* gas-phase Cl-loss channel [TiFCl]⁺ → [TiF]⁺ + Cl: ωB97M-V//ωB97X-D3(BJ) (remark: not checked against measurements) dissociation energy (T = 0 K) 3.82 eV
* bare Co(0001) versus methylated amorphous SiO2 (a model of SiOCH), with 2.8 Si-CH3 and 1.4 OH per nm², initial uptake of bis(ethylcyclopentadienyl)ruthenium after the inhibitor aniline (100 Pa; a full layer wherever it stays), precursor at 10 Pa: transition-state theory on r²SCAN+rVV10 (no better than guessing on published processes) (remark: this method missed its lab check on sticking probabilities; first steps on ideal surfaces, not a film's selectivity; one patch of a glass that a learned potential made; the limits are for a further step that takes 1 s or no time; the slab may have a lower form; this approach missed its lab check on selectivity; uptake on Co(0001) may be too high; uptake on SiOCH is rough) lower bound on the uptake rate on Co(0001) relative to that on SiOCH at 150 °C, as log10 8.8, upper limit of log10 of the uptake rate on Co(0001) over that on SiOCH at 150 °C 12.8
* Si3N4/Al0.25Ga0.75N system (polar Al0.25Ga0.75N orientations), Si atom (bonded to 1 H at 1.48 Å and 3 N at 1.65 to 1.78 Å; bonded to the added H; 2.1 Å into the amorphous Si3N4 from the interface at the metal face (0001) of Al0.25Ga0.75N) at interstitial H (charge -1; 0.9 Å into the amorphous Si3N4 from the interface at the metal face (0001) of Al0.25Ga0.75N) in a stack: hybrid DFT (HSE06) (remark: one small model of the interface; a bond of the stack has broken) ground-state intrinsic atomic orbital (IAO) charge on the silicon atom 1.32 e
* clean Si(111)-2×2 with adatoms, band of the symmetric Si-H stretch of SiH3 bonded to Si (one mode per cell) at the reacting site after the step Si2H6(g) → Si2H5* + H* (at an adatom and the nearest rest atom (bare Si and bare Si)), 1.5 nm² cell: r²SCAN+rVV10 (remark: not checked against measurements; this method's intensities are noisy on Si and Ge, and weak ones by twofold or more; the product may have lower forms) per-cell infrared absorption intensity for light polarized normal to the surface 0.1 km/mol
* gas-phase reaction SiH3(NEtMe) → SiH3 + NEtMe: a collision-limit estimate on ωB97M-V//PBE0-D3(BJ) (remark: not checked against measurements) maximum possible log10 k∞ at 200 °C, k∞ in s⁻¹ -22.5, maximum possible log10 k∞ at 300 °C, k∞ in s⁻¹ -15.3, maximum possible log10 k∞ at 400 °C, k∞ in s⁻¹ -10.3
* gaseous TiEtCl, name: chloro(ethyl)titanium: binary-encounter-Bethe (BEB) theory on Hartree-Fock orbitals with an ωB97M-V threshold (remark: not checked against measurements; its ionization threshold is unsure; Hartree-Fock's electronic state may differ from DFT's) Maxwellian-averaged ionization rate coefficient at an electron temperature of 2 eV 5.9e-16 m³/s, Maxwellian-averaged ionization rate coefficient at an electron temperature of 3 eV 3.7e-15 m³/s, Maxwellian-averaged ionization rate coefficient at an electron temperature of 5 eV 2e-14 m³/s, Maxwellian-averaged ionization rate coefficient at an electron temperature of 10 eV 9.6e-14 m³/s
* gaseous Hf(OMe)3(SMe), name: (methanethiolato)trimethoxohafnium: PBE0-D3(BJ)//ωB97X-D3(BJ) (remark: not checked against measurements; the ion is at best metastable) anion vertical detachment energy 1.17 eV
* Ru(CH3C(O)CHC(CH2)O)(acac)* → Ru(acac)* + CH3C(O)CHC(CH2)O* on the Ru(0001) surface, acac: acetylacetonate: r²SCAN+rVV10//rev-vdW-DF2 (remark: the same calculation in rev-vdW-DF2 missed its lab check; the barrier may be too low, as DFT didn't follow the whole path; DFT didn't follow the whole path; an earlier saddle may be higher) activation energy (E_a) relative to the adsorbed reactant state 1.40 eV